Computed values

| Formula | Space group | Case | Theory | Remark | Result | experiment |
|---|---|---|---|---|---|---|
| α-SnO | P4/nmm | +2.4% biaxial strain in the (001) plane | rev-vdW-DF2 | - | wavenumber of the lowest-lying optical phonon at the Brillouin zone centre (negative if imaginary) 105.5 cm⁻¹ | - |
| SSn3Te2 | P-3m1 | uniaxial strain ε = -1% along [0001] | DFT-PBE | - | wavenumber of the lowest-lying optical phonon at the Brillouin zone centre (negative if imaginary) -65.06 cm⁻¹ | - |
| O6SnSr2Ti | I4/m | uniaxial strain ε = +1.6% along [100] | r²SCAN+rVV10 | - | wavenumber of the lowest-lying optical phonon at the Brillouin zone centre (negative if imaginary) -63.81 cm⁻¹ | - |
| BaGe2O7Zr | Imma | - | SevenNet-l3i5+D3(BJ) (machine-learned potential) | - | wavenumber of the lowest-lying optical phonon at the Brillouin zone centre (negative if imaginary) -148.4 cm⁻¹ | - |
| N2ScY | P4/mmm | - | DFT (LDA) | - | wavenumber of the lowest-lying optical phonon at the Brillouin zone centre (negative if imaginary) -156.4 cm⁻¹ | - |
| rocksalt lanthanum monoantimonide | - | (001)-plane biaxial strain: -1% | PET-OMat-S (machine-learned potential) | - | wavenumber of the lowest-lying optical phonon at the Brillouin zone centre (negative if imaginary) 103.7 cm⁻¹ | - |
| SnC7 | Cm | - | GFN1-xTB (tight binding) | doubtful: it relaxed to a cell whose proportions differ from the given one's by over 8% | wavenumber of the lowest-lying optical phonon at the Brillouin zone centre (negative if imaginary) 117.8 cm⁻¹ | - |
| CCa3Te | Pm-3m | - | DFT-PBEsol | - | wavenumber of the lowest-lying optical phonon at the Brillouin zone centre (negative if imaginary) 74.21 cm⁻¹ | - |
| alpha-germanium monotelluride | - | 6 GPa | DFT-PBEsol | - | wavenumber of the lowest-lying optical phonon at the Brillouin zone centre (negative if imaginary) 63.18 cm⁻¹ | - |
| cubic perovskite potassium niobium oxide | - | (001)-plane biaxial strain: -2% | DFT-PBEsol | - | wavenumber of the lowest-lying optical phonon at the Brillouin zone centre (negative if imaginary) -245.5 cm⁻¹ | - |
| Cu6IrRh | P-6m2 | - | PET-OMat-S (machine-learned potential) | - | wavenumber of the lowest-lying optical phonon at the Brillouin zone centre (negative if imaginary) 74.05 cm⁻¹ | - |
| c-hafnium dioxide | - | 12 GPa | DFT-PBEsol | - | wavenumber of the lowest-lying optical phonon at the Brillouin zone centre (negative if imaginary) 279.5 cm⁻¹; direction-averaged optical dielectric constant 5.211 | HfO2 (phase not stated) at ambient pressure: electronic permittivity 4 (from refractive index squared) |
| trisodium trithioarsenite | R3c | - | DFT-PBEsol | - | wavenumber of the lowest-lying optical phonon at the Brillouin zone centre (negative if imaginary) 72.62 cm⁻¹; direction-averaged optical dielectric constant 4.854; polarization-averaged long-wavelength refractive index 2.203; n_e − n_o -0.096 | - |
| InAl4P5 | R3m | - | PET-OMAD-S (machine-learned potential) | - | wavenumber of the lowest-lying optical phonon at the Brillouin zone centre (negative if imaginary) 47.83 cm⁻¹ | - |
| indium(II) telluride | Fm-3m | uniaxial strain ε = -1% along [001] | PET-OMat-S (machine-learned potential) | - | wavenumber of the lowest-lying optical phonon at the Brillouin zone centre (negative if imaginary) 62.12 cm⁻¹ | - |
| N2NbZr | P-6m2 | (0001)-plane biaxial strain: -3% | DFT-PBE | - | wavenumber of the lowest-lying optical phonon at the Brillouin zone centre (negative if imaginary) 170.7 cm⁻¹ | - |
| RuAl2 | I4/mmm | +1% biaxial strain in the (001) plane, other dimensions held | MACE-MPA-0 (machine-learned potential) | - | wavenumber of the lowest-lying optical phonon at the Brillouin zone centre (negative if imaginary) 218.3 cm⁻¹ | - |
| CdI2-type hafnium disulphide | - | +3% biaxial (0001) strain at constant perpendicular cell length | PBE+D3(BJ) | - | wavenumber of the lowest-lying optical phonon at the Brillouin zone centre (negative if imaginary) 141.6 cm⁻¹; direction-averaged optical dielectric constant 8.191; polarization-averaged long-wavelength refractive index 2.862 | unstrained HfS2 (CdI2 type, P-3m1): electronic permittivity 5.3 (in the basal plane, 298 K, infrared reflectance); unstrained HfS2 (P-3m1): refractive index 2.49 |
| hexagonal Li3P | P63/mmc | - | revPBE+D3(BJ) | - | wavenumber of the lowest-lying optical phonon at the Brillouin zone centre (negative if imaginary) 137.7 cm⁻¹ | - |
| AlCuRh | P3m1 | - | MACE-MPA-0 (machine-learned potential) | - | wavenumber of the lowest-lying optical phonon at the Brillouin zone centre (negative if imaginary) 90.57 cm⁻¹ | - |
| Ce2GdO3 | P-3m1 | - | DFT-PBEsol | - | wavenumber of the lowest-lying optical phonon at the Brillouin zone centre (negative if imaginary) 105.5 cm⁻¹ | - |
| InZn | P-6m2 | - | DFT-PBE | - | wavenumber of the lowest-lying optical phonon at the Brillouin zone centre (negative if imaginary) 72.44 cm⁻¹ | - |
| B2 ruthenium monoaluminide | Pm-3m | uniaxial strain ε = +2.4% along [110] | PET-MAD-S 1.6 (machine-learned potential) | - | wavenumber of the lowest-lying optical phonon at the Brillouin zone centre (negative if imaginary) 295.1 cm⁻¹ | - |
| Li2S | Fm-3m | on the lattice of Li2Se | DFT-PBE | - | wavenumber of the lowest-lying optical phonon at the Brillouin zone centre (negative if imaginary) 230.3 cm⁻¹ | - |